| formula | case | functional | remark | total electron impact ionisation cross-section at 8 eV [Å²] | total electron impact ionisation cross-section at 10 eV [Å²] | total electron impact ionisation cross-section at 12 eV [Å²] | total electron impact ionisation cross-section at 15 eV [Å²] | total electron impact ionisation cross-section at 20 eV [Å²] | total electron impact ionisation cross-section at 30 eV [Å²] |
|---|---|---|---|---|---|---|---|---|---|
| gaseous AsH(NMe2) | name: (dimethylamido)hydridoarsenic | binary-encounter-Bethe (BEB) theory on G0W0 levels//ωB97X-D3(BJ) | not checked against measurements | 0.164 | 0.588 | 1.39 | 2.87 | 5.78 | 9.84 |
| gaseous Ru(cod) | name: (1,5-cyclooctadiene)ruthenium | binary-encounter-Bethe (BEB) theory on G0W0 levels//ωB97X-D3(BJ) | not checked against measurements | 0.546 | 2.28 | 4.40 | 8.52 | 15.3 | 24.3 |